When thermal ALD of Rh on Rh(111) from Rh(C2H4)2(acac), then N2O (doses: 10 Pa for 2 s then 100 Pa for 10 s, with 5 s purges, acac: acetylacetonate) is calculated with a mean-field microkinetic model on optB88-vdW//rev-vdW-DF2 (worse than guessing on published processes) (remark: this model missed its lab check; the model has no sink for the precursor's carbon, so any that stays limits growth; no growth of Rh, with solid C favoured; that may be false, as this functional puts deposition too far uphill), the net Rh growth per cycle (100 °C) is 0.011 atoms/nm².